Within harmonic transition-state theory on r2SCAN+rVV10//rev-vdW-DF2, the reaction Rh(EtCp)(cod)* → Rh(cyclo[CH2CH2CHCHCH2CHCHCH])(EtCp)* + H* on Rh(211) (cod: 1,5-cyclooctadiene) (remark: the same calculation in rev-vdW-DF2 missed its lab check on barriers; the barrier may be far too high, as the path may not begin at the reactant's lowest pose; the slab's lower magnetic state isn't used) is found to have a base-10 logarithm of the forward reaction rate constant in s⁻¹ at 200 °C of 7.8, a base-10 logarithm of the forward reaction rate constant in s⁻¹ at 300 °C of 8.6, a base-10 logarithm of the forward reaction rate constant in s⁻¹ at 400 °C of 9.2, a log10 of the reverse rate constant in s⁻¹ at 300 °C, per site at unit coverages of -2.6 and a reactive sticking coefficient at 300 °C (log10) of 0.0.

the reaction hfac* + CH3CH2OH* → Hhfac* + CH3CH2O* on Ru(0001) (Hhfac: hexafluoroacetylacetone (enol), hfac: hexafluoroacetylacetonate) was studied in harmonic transition-state theory on rev-vdW-DF2 (remark: this method missed its lab check on barriers; a lower minimum lies just before the saddle; no saddle was found on the path), where its log10 of the forward reaction rate per site in s⁻¹ at unit coverages and 200 °C equals 11.7, its log10 of the forward reaction rate per site in s⁻¹ at unit coverages and 300 °C equals 11.8 and its log10 of the forward reaction rate per site in s⁻¹ at unit coverages and 400 °C equals 11.9.

SiH2SiH2* → 2 SiH2* on Mo(111) was studied in harmonic transition-state theory on r2SCAN+rVV10//rev-vdW-DF2 (remark: the same calculation in rev-vdW-DF2 missed its lab check on barriers; the barrier may be too low, as DFT didn't follow the whole path; the saddle is mainly another motion than the bond's breaking), where its base-10 logarithm of the forward reaction rate constant in s⁻¹ at 200 °C equals 5.9, its base-10 logarithm of the forward reaction rate constant in s⁻¹ at 300 °C equals 7.2, its base-10 logarithm of the forward reaction rate constant in s⁻¹ at 400 °C equals 8.1 and its log10 of the reverse rate constant in s⁻¹ at 300 °C, per site at unit coverages equals -7.2.

Within harmonic transition-state theory on optB88-vdW//rev-vdW-DF2, the loss of one I atom from adsorbed AlClI to the Al/Ir-terminated IrAl(110) surface, leaving AlCl* and I* (remark: the same calculation in rev-vdW-DF2 missed its lab check on barriers; DFT didn't follow the whole path) is found to have a base-10 logarithm of the forward reaction rate constant in s⁻¹ at 200 °C of 10.2, a base-10 logarithm of the forward reaction rate constant in s⁻¹ at 300 °C of 10.6, a base-10 logarithm of the forward reaction rate constant in s⁻¹ at 400 °C of 10.8 and a log10 of the reverse rate constant in s⁻¹ at 300 °C, per site at unit coverages of 6.8.